Crystal; Space group; Case; Functional; Remark; Result; measured
ZnTe; F-43m; +1% biaxial strain in the (111) plane; PBEsol on HSE06 bands with spin–orbit coupling; -; "isotropic average of the electron mobility at T = 300 K 1386 cm²/Vs; electron mobility μn (avg. in strained plane, T = 300 K) 1397 cm²/Vs; out-of-plane component of the electron mobility μn under in-plane strain (300 K) 1364 cm²/Vs; directionally averaged hole mobility at 300 K 196.6 cm²/Vs; average hole mobility in the strained plane at 300 K 137.0 cm²/Vs; hole mobility μh normal to the plane of strain at 300 K 315.7 cm²/Vs"; "ZnTe (F-43m): hole mobility 0.01 m²/(V s) (300 K, p-type); unstrained ZnTe (sphalerite, F-43m): electron mobility 340 cm²/(V s) (298 K)"
Zn2STe; P3m1, trigonal; (0001) biaxial strain, ε = -1%; PBEsol on HSE06 bands with spin–orbit coupling; -; "isotropic average of the electron mobility at T = 300 K 462.8 cm²/Vs; electron mobility μn (avg. in strained plane, T = 300 K) 439.8 cm²/Vs; out-of-plane component of the electron mobility μn under in-plane strain (300 K) 509.0 cm²/Vs; directionally averaged hole mobility at 300 K 163.0 cm²/Vs; average hole mobility in the strained plane at 300 K 229.7 cm²/Vs; hole mobility μh normal to the plane of strain at 300 K 29.66 cm²/Vs"; -
AlBP2; R3m, rhombohedral; -0.8% axial strain in the [0001] direction; PBEsol on HSE06 bands with spin–orbit coupling; doubtful; "isotropic average of the electron mobility at T = 300 K 491.4 cm²/Vs; μn (∥ stress, 300 K) 603.9 cm²/Vs; directionally averaged hole mobility at 300 K 274.2 cm²/Vs; 300 K mobility of holes in the loading direction 89.08 cm²/Vs; μp (⊥ stress, avg., 300 K) 366.8 cm²/Vs"; -
B1 SrS; -; +1% axial strain in the [001] direction; PBEsol on HSE06 bands with spin–orbit coupling; -; "isotropic average of the electron mobility at T = 300 K 53.97 cm²/Vs; μn (∥ stress, 300 K) 55.03 cm²/Vs; mean transverse electron mobility (⊥ to the loading axis, 300 K) 53.44 cm²/Vs"; -
GaAlP2 (gallium aluminum phosphide); P-4m2, tetragonal; (001) biaxial strain, ε = -2%; PBEsol on HSE06 bands with spin–orbit coupling; doubtful; "isotropic average of the electron mobility at T = 300 K 248.8 cm²/Vs; electron mobility μn (avg. in strained plane, T = 300 K) 189.7 cm²/Vs; out-of-plane component of the electron mobility μn under in-plane strain (300 K) 367.1 cm²/Vs"; -
rock-salt SrTe; Fm-3m; +2.4% biaxial strain in the (111) plane; PBEsol on HSE06 bands with spin–orbit coupling; -; "isotropic average of the electron mobility at T = 300 K 63.95 cm²/Vs; electron mobility μn (avg. in strained plane, T = 300 K) 63.71 cm²/Vs; out-of-plane component of the electron mobility μn under in-plane strain (300 K) 64.45 cm²/Vs; directionally averaged hole mobility at 300 K 59.81 cm²/Vs; average hole mobility in the strained plane at 300 K 50.73 cm²/Vs; hole mobility μh normal to the plane of strain at 300 K 77.97 cm²/Vs"; -
brucite-type H2CdO2; -; (0001) biaxial strain, ε = -1.6%; PBEsol on HSE06 bands with spin–orbit coupling; -; "isotropic average of the electron mobility at T = 300 K 112.0 cm²/Vs; electron mobility μn (avg. in strained plane, T = 300 K) 123.9 cm²/Vs; out-of-plane component of the electron mobility μn under in-plane strain (300 K) 88.14 cm²/Vs"; -
wurtzite InN; P63mc; -; PBEsol on HSE06 bands with spin–orbit coupling; -; "isotropic average of the electron mobility at T = 300 K 4975 cm²/Vs; in-plane (basal) electron mobility at 300 K 5226 cm²/Vs; c-axis component of the electron mobility tensor at 300 K 4475 cm²/Vs; electron mobility μn (avg. in strained plane, T = 300 K) 5226 cm²/Vs; out-of-plane component of the electron mobility μn under in-plane strain (300 K) 4475 cm²/Vs; directionally averaged hole mobility at 300 K 52.08 cm²/Vs"; electron mobility 3200 cm²/(V s) (wurtzite), electron mobility 3100 cm²/(V s) (300 K, Hall mobility, relatively pure samples), hole mobility 30 cm²/(V s) (wurtzite, 300 K)
antifluorite Li2S; Fm-3m; -1.5% biaxial strain in the (110) plane; PBEsol on HSE06 bands with spin–orbit coupling; -; "isotropic average of the electron mobility at T = 300 K 147.4 cm²/Vs; electron mobility μn (avg. in strained plane, T = 300 K) 140.6 cm²/Vs; out-of-plane component of the electron mobility μn under in-plane strain (300 K) 161.0 cm²/Vs"; -
MgZnSe2 (magnesium zinc selenide); P3m1, trigonal; -; PBEsol on HSE06 bands with spin–orbit coupling; -; "isotropic average of the electron mobility at T = 300 K 456.7 cm²/Vs; in-plane (basal) electron mobility at 300 K 478.8 cm²/Vs; c-axis component of the electron mobility tensor at 300 K 412.5 cm²/Vs; directionally averaged hole mobility at 300 K 34.40 cm²/Vs; μh in the basal plane at 300 K 42.22 cm²/Vs; c-axis μp at 300 K 18.74 cm²/Vs"; -
GaBNP; P3m1, trigonal; (0001) biaxial strain, ε = +1.5%; PBEsol on HSE06 bands with spin–orbit coupling; -; "isotropic average of the electron mobility at T = 300 K 932.3 cm²/Vs; electron mobility μn (avg. in strained plane, T = 300 K) 827.6 cm²/Vs; out-of-plane component of the electron mobility μn under in-plane strain (300 K) 1142 cm²/Vs; directionally averaged hole mobility at 300 K 187.1 cm²/Vs; average hole mobility in the strained plane at 300 K 243.0 cm²/Vs; hole mobility μh normal to the plane of strain at 300 K 75.37 cm²/Vs"; -
PtS; P42/mmc; +1% uniaxial strain along [001]; PBEsol on HSE06 bands with spin–orbit coupling; -; "isotropic average of the electron mobility at T = 300 K 376.3 cm²/Vs; μn (∥ stress, 300 K) 633.6 cm²/Vs; mean transverse electron mobility (⊥ to the loading axis, 300 K) 247.6 cm²/Vs"; -
cubic AlSb; -; (001) biaxial strain, ε = +4.5%; PBEsol on HSE06 bands with spin–orbit coupling; -; "isotropic average of the electron mobility at T = 300 K 520.0 cm²/Vs; electron mobility μn (avg. in strained plane, T = 300 K) 681.4 cm²/Vs; out-of-plane component of the electron mobility μn under in-plane strain (300 K) 197.2 cm²/Vs; directionally averaged hole mobility at 300 K 1607 cm²/Vs; average hole mobility in the strained plane at 300 K 1169 cm²/Vs; hole mobility μh normal to the plane of strain at 300 K 2482 cm²/Vs"; "unstrained AlSb (F-43m): electron mobility 200 cm²/(V s) (298 K); unstrained AlSb (ZnS type, F-43m): hole mobility 420 cm²/(V s)"
ZnBeSeTe; R3m, rhombohedral; (0001) biaxial strain, ε = -1%; PBEsol on HSE06 bands with spin–orbit coupling; -; "isotropic average of the electron mobility at T = 300 K 863.6 cm²/Vs; electron mobility μn (avg. in strained plane, T = 300 K) 853.8 cm²/Vs; out-of-plane component of the electron mobility μn under in-plane strain (300 K) 883.1 cm²/Vs; directionally averaged hole mobility at 300 K 268.9 cm²/Vs; average hole mobility in the strained plane at 300 K 352.9 cm²/Vs; hole mobility μh normal to the plane of strain at 300 K 101.1 cm²/Vs"; -
B3 ZnO; -; (111) biaxial strain, ε = -3%; PBEsol on HSE06 bands with spin–orbit coupling; -; "isotropic average of the electron mobility at T = 300 K 271.6 cm²/Vs; electron mobility μn (avg. in strained plane, T = 300 K) 250.7 cm²/Vs; out-of-plane component of the electron mobility μn under in-plane strain (300 K) 313.5 cm²/Vs"; unstrained ZnO (wurtzite, P63mc): electron mobility 200 cm²/(V s) (bulk)
ScInN2 (scandium indium nitride); P3m1, trigonal; -; PBEsol on HSE06 bands with spin–orbit coupling; -; "isotropic average of the electron mobility at T = 300 K 622.0 cm²/Vs; in-plane (basal) electron mobility at 300 K 762.1 cm²/Vs; c-axis component of the electron mobility tensor at 300 K 341.8 cm²/Vs; directionally averaged hole mobility at 300 K 16.76 cm²/Vs; μh in the basal plane at 300 K 25.03 cm²/Vs; c-axis μp at 300 K 0.211 cm²/Vs"; -